Calculated properties

r²SCAN+rVV10 gives Sn$_8$Se$_5$S$_3$ (P1, No. 1) a volume of 26.3 Å³ per atom.
r2SCAN meta-GGA gives a Pb$_{\mathrm{Si}}$ center (4-fold site) in Sr$_2$MgPd$_4$Si$_3$ (P$\bar{4}$m2, No. 115) (1 in 12) a lattice constant a of 4.346 Å, a lattice constant c of 10.35 Å, a mean distance from the doped site to its 4 nearest neighbours of 2.852 Å and a change in volume per atom of 2.026 %.
r2SCAN meta-GGA predicts that a Ni$_{\mathrm{Co}}$ center (12-fold site) in Ti$_4$Co$_7$Ge$_3$Si$_3$ (R3m, No. 160) (1 in 14) has a density of states within about 0.4 eV of the Fermi level of 0.731 states/eV per atom.
HSE12s gives the (0 1 0) In$_2$B$_2$PAs$_3$ surface (Cm, No. 8) (7.5 Å film) an ionization potential of 4.67 eV.
r²SCAN+SOC gives a H$_{\mathrm{i}}$ (q = 0) center in Zr$_2$S$_3$ (R$\bar{3}$, No. 148) (40-atom cell) a density of states within about 0.4 eV of the Fermi level of 0.406 states/eV per atom.
DFT (PBEsol) gives the (1 0 0) VGeSb surface (P4/nmm, No. 129) (5.4 Å film) a mean distance to the nearest neighbour of 2.630 Å, a distance between the film's outermost nuclei of 3.761 Å and a shortest distance between two atoms of 2.550 Å.
r2SCAN meta-GGA predicts that Ru$_2$CoAg (P3m1, No. 156) has a volume of 13.9 Å³ per atom.
HSE06+D3(BJ) predicts that a V$_{\mathrm{S}}$ (q = 0) center (site 2 of 3) in TiPtS$_3$Se (Cm, No. 8) (36-atom cell) has a theoretical widest gap near the Fermi level of 1.141 eV and a theoretical gap between filled and empty levels of 1.141 eV.
HSE12 gives the (0 1 0) Fe$_2$Pt$_2$PdNi surface (Cm, No. 8) (7.6 Å film) a density of states within about 0.2 eV of the Fermi level of 0.204 states/eV per atom, a spin polarisation near the Fermi level of -15.16 % and a largest spin moment on one atom of 3.598 μB.
r2SCAN meta-GGA gives TiNb$_2$As (I$\bar{4}$, No. 82) a theoretical band gap of 0.00 eV.
PET-OMat-S (machine-learned potential) gives Fe3In4 (C2/m) a shear modulus (Hill average) of 38.17 GPa, a Young's modulus (Hill average) of 98.33 GPa, a highest zone-centre vibration of the computed cell of 232.9 cm⁻¹, a Poisson's ratio (Hill average) of 0.288, a longitudinal speed of sound in a polycrystal of 3.956 km/s and a transverse speed of sound in a polycrystal of 2.158 km/s.
DFT (PBEsol) predicts that a (101) film of Ti4SiBi2 (about 9 Å thick (on the ordered crystal's own axes)) has a lattice constant a of 7.737 Å, a lattice constant b of 7.737 Å, a mean distance to the nearest neighbour of 2.593 Å and a height between the outermost atoms of 7.741 Å.
rVV10 gives a P$_{\mathrm{Se}}$ center (3-fold site) in Sb$_3$Se$_4$ (R$\bar{3}$m, No. 166) (1 in 16) (remark: doubtful) a substitution energy of 0.26 eV.
M05 gives Be$_2$Mg$_5$ZnS$_8$ (C2, No. 5) a theoretical band gap of 5.76 eV.
HSE06 hybrid DFT predicts that K$_2$AsOF$_5$ (I4mm, No. 107) has a theoretical band gap of 5.57 eV.
DFT (PBEsol) predicts that Pb2HfZrO6 (R-3) has an energy of formation of -2.55 eV per atom.